ScPt2Si [Cmcm, #63]; optB86b-vdW; density: 12.10 g/cm³; energy above competing phases: -12 meV/atom; states at Fermi level: 0.29 per eV per atom
ZrNb2O6 [P42/mnm]; r2SCAN meta-GGA; density: 5.64 g/cm³; cohesive energy: 6.98 eV/atom
CuNiV4O12 [C2, #5]; r²SCAN+U; density: 3.67 g/cm³; energy above competing phases: 10 meV/atom
Zr5CuPb3 [P6_3/mcm, #193]; r2SCAN meta-GGA; density: 9.64 g/cm³; energy above competing phases: -43 meV/atom; cohesive energy: 4.93 eV/atom; states at Fermi level: 0.68 per eV per atom
PaSc [R-3m]; r²SCAN+rVV10; density: 9.55 g/cm³; cohesive energy: 5.40 eV/atom; states at Fermi level: 1.84 per eV per atom
NaTl [Cmcm]; r²SCAN+rVV10; density: 6.63 g/cm³; cohesive energy: 1.84 eV/atom; states at Fermi level: 0.46 per eV per atom
Ca7Ge3P2 [Cmmm, #65]; r2SCAN meta-GGA; density: 2.59 g/cm³; energy above competing phases: 316 meV/atom; cohesive energy: 3.42 eV/atom; states at Fermi level: 0.24 per eV per atom
ZrFe3Ge2 [P21/m]; r2SCAN meta-GGA; density: 7.58 g/cm³; energy above competing phases: 83 meV/atom; cohesive energy: 4.84 eV/atom; states at Fermi level: 0.39 per eV per atom
ZrNb3Al2C2 [P3m1, #156]; r2SCAN meta-GGA; density: 6.13 g/cm³; energy above competing phases: 40 meV/atom; cohesive energy: 6.55 eV/atom; states at Fermi level: 0.40 per eV per atom
Ca2IrPdI [P-6m2, #187]; r2SCAN meta-GGA; density: 6.24 g/cm³; cohesive energy: 4.20 eV/atom; states at Fermi level: 0.288 per eV per atom
HfTi3N4 [Pm-3m, #221]; r2SCAN meta-GGA; density: 7.76 g/cm³; energy above competing phases: 37 meV/atom; cohesive energy: 6.85 eV/atom; states at Fermi level: 0.41 per eV per atom
LiNi2Si [Fm-3m]; r2SCAN meta-GGA; density: 6.13 g/cm³; energy above competing phases: -47 meV/atom; cohesive energy: 4.37 eV/atom; states at Fermi level: 0.54 per eV per atom
antiperovskite Y3TlC [Pm-3m]; r2SCAN meta-GGA; density: 6.78 g/cm³; energy above competing phases: -163 meV/atom; cohesive energy: 5.05 eV/atom; states at Fermi level: 0.06 per eV per atom
Y3GeS2 [P-3m1, #164]; r2SCAN meta-GGA; density: 4.89 g/cm³; energy above competing phases: 64 meV/atom; cohesive energy: 5.57 eV/atom; states at Fermi level: 0.29 per eV per atom
Bi4AsTe7 [P-3m1, #164]; rev-vdW-DF2; density: 7.50 g/cm³; energy above competing phases: 47 meV/atom; states at Fermi level: 0.39 per eV per atom
AlMoO3 [P2_1/m, #11]; r2SCAN meta-GGA; density: 5.10 g/cm³; energy above competing phases: 133 meV/atom; cohesive energy: 6.02 eV/atom
LaPdTl [P-62m, #189]; r2SCAN meta-GGA; density: 10.11 g/cm³; energy above competing phases: -33 meV/atom; cohesive energy: 4.12 eV/atom; states at Fermi level: 0.71 per eV per atom
NbCrSi [P-62m, #189]; r2SCAN meta-GGA; density: 6.52 g/cm³; energy above competing phases: 29 meV/atom; cohesive energy: 5.33 eV/atom; states at Fermi level: 0.48 per eV per atom; vs experimental value: density = 6.6 g/cm³ (Fe2P type, direct density measurement)
AgCd2InS4 [Pmn21]; r²SCAN+rVV10; density: 4.84 g/cm³; energy above competing phases: 4 meV/atom; cohesive energy: 3.27 eV/atom
quadruple perovskite SrCu3Sn4O12; r²SCAN+U; density: 6.88 g/cm³; energy above competing phases: 10 meV/atom
wadsleyite (Mg2SiO4) [Imma]; r2SCAN meta-GGA; density: 3.47 g/cm³; energy above competing phases: 38 meV/atom; cohesive energy: 5.82 eV/atom; vs experimental value: density = 3480 kg/m³ (β-phase)
CuInTeS [I212121]; r²SCAN+rVV10; density: 5.58 g/cm³; energy above competing phases: 47 meV/atom; cohesive energy: 3.53 eV/atom
PrPdGeSi [Cmcm, #63]; r2SCAN meta-GGA; density: 7.23 g/cm³; energy above competing phases: 45 meV/atom; states at Fermi level: 0.37 per eV per atom
Fe2WO6 [Pbcn, #60]; r²SCAN+U; density: 6.82 g/cm³; energy above competing phases: 10 meV/atom